DFT results

| Crystal | Space group | Functional | Result |
|---|---|---|---|
| tetragonal Au₂BaSiTe₄ | I4̄2m | r²SCAN+rVV10 | density 7.19 g/cm³ |
| triclinic GeCPH₆Cl₃ | P1 | r²SCAN+rVV10 | mean electron mass 0.76 electron masses |